Simulation summary

Task: estimate the MN12-L result for Si substituting for Ge (site 3 of 5) in Ti4ZnGe7 (I-4m2) (14.3% Si).
Answer: density of states within about 0.4 eV of the Fermi level 0.376 states/eV per atom

Task: estimate the r²SCAN+SOC result for Ra substituting for La in LaCuO3 (R-3c) (12.5% Ra) (remark: doubtful).
Answer: density of states within about 0.4 eV of the Fermi level 0.222 states/eV per atom

Task: estimate the r2SCAN result for a B_i^{0} center in Mg3RhAl3Si2 (P31m) (supercell size: 54 atoms).
Answer: density of states within about 0.4 eV of the Fermi level 0.289 states/eV per atom

Q: What does r2SCAN give for a Te_P center in Ta4CoP (I422) (1/4 substitution)?
A: The density of states within about 0.4 eV of the Fermi level is 0.566 states/eV per atom.

Task: estimate the OFR2 result for Ba5Al5Si (P-6m2) (remark: doubtful).
Answer: density of states within about 0.4 eV of the Fermi level 0.447 states/eV per atom

Task: estimate the PBEsol result for a V_Cu^{0} center (site 4 of 4) in hexagonal Cu3P (supercell size: 24 atoms).
Answer: density of states within about 0.4 eV of the Fermi level 0.179 states/eV per atom

Task: estimate the r2SCAN result for a Se_S center (site 2 of 3) in Y6SiS5 (C2/m) (doped with 20% selenium).
Answer: density of states within about 0.4 eV of the Fermi level 0.365 states/eV per atom

Task: estimate the HSE03 result for Ca5AuSi2 (Fmmm) (remark: doubtful: the average over energy may be far from the value at the Fermi level itself, and can even change the other way).
Answer: density of states within about 0.4 eV of the Fermi level 0.465 states/eV per atom